Simulation summary

compound, space group, functional, result
hexagonal LaAu₂Hg₃ intermetallic, P6/mmm, r²SCAN, density ρ 13.42 g/cm^3; energy relative to competing phases 136 meV per atom; cohesion energy 2.35 eV/atom; density of states at the Fermi level 0.52 per eV per atom
orthorhombic GaSiCN, Pmm2, r²SCAN, density ρ 4.80 g/cm^3; cohesion energy 5.41 eV/atom
orthorhombic tantalum vanadium oxide (Ta₂VO₆), Pbcn, r2SCAN+U, density ρ 8.09 g/cm^3; energy relative to competing phases 10 meV per atom
Ba2Te7O16, P1, r²SCAN, density ρ 5.15 g/cm^3; cohesion energy 4.05 eV/atom